Simulation summary

According to DD-RSH-CAM, Pt on B's site in h-BN [P63/mmc] has a distance from the Pt atom to its nearest neighbour, N (charge +1) of 1.90 Å, a displacement of the Pt atom from the lattice site (charge +1) of 1.14 Å, a distance from the Pt atom to its nearest neighbour, N (charge 0) of 1.92 Å, a displacement of the Pt atom from the lattice site (charge 0) of 1.24 Å, a distance from the Pt atom to its nearest neighbour, N (charge -1) of 2.00 Å and a displacement of the Pt atom from the lattice site (charge -1) of 1.28 Å.
According to DD-RSH-CAM, Pt on Si's site in beta-Si3N4 [P63/m] has a distance from the Pt atom to its nearest neighbour, N (charge -4) of 2.03 Å and a displacement of the Pt atom from the lattice site (charge -4) of 0.78 Å.
At the DD-RSH-CAM level, a Pt dopant on an Al site (Pt(Al)) in w-AlN shows a distance from the Pt atom to its nearest neighbour, N (charge +3) of 1.90 Å, a displacement of the Pt atom from the lattice site (charge +3) of 0.14 Å, a distance from the Pt atom to its nearest neighbour, N (charge +2) of 1.96 Å, a displacement of the Pt atom from the lattice site (charge +2) of 0.16 Å, a distance from the Pt atom to its nearest neighbour, N (charge +1) of 2.00 Å and a displacement of the Pt atom from the lattice site (charge +1) of 0.11 Å.
At the DD-RSH-CAM level, a Pt dopant on an Al site (Pt(Al)) in ordered Ga₀.₁₂₅Al₀.₈₇₅N [No. 8] (atomically ordered alloy, substitution at the 2a Wyckoff site, 4 neighbouring N atoms, average site–N distance 1.90 Å) shows a distance from the Pt atom to its nearest neighbour, N (charge -3) of 2.09 Å and a displacement of the Pt atom from the lattice site (charge -3) of 0.58 Å.
According to HSE06, a Pt dopant on a Si site (Pt(Si)) in sinoite (Si₂ON₂) has a distance from the Pt atom to its nearest neighbour, N (charge -2) of 1.98 Å, a displacement of the Pt atom from the lattice site (charge -2) of 0.59 Å, a distance from the Pt atom to its nearest neighbour, N (charge -3) of 2.02 Å, a displacement of the Pt atom from the lattice site (charge -3) of 0.72 Å, a distance from the Pt atom to its nearest neighbour, O (charge -4) of 2.04 Å and a displacement of the Pt atom from the lattice site (charge -4) of 0.82 Å.
At the r2SCAN level, a Pt dopant on a Ga site (Pt(Ga)) in hexagonal GaN shows a distance from the Pt atom to its nearest neighbour, N (charge +3) of 1.94 Å, a displacement of the Pt atom from the lattice site (charge +3) of 0.07 Å, a distance from the Pt atom to its nearest neighbour, N (charge +2) of 1.99 Å, a displacement of the Pt atom from the lattice site (charge +2) of 0.07 Å, a distance from the Pt atom to its nearest neighbour, N (charge +1) of 2.04 Å and a displacement of the Pt atom from the lattice site (charge +1) of 0.02 Å.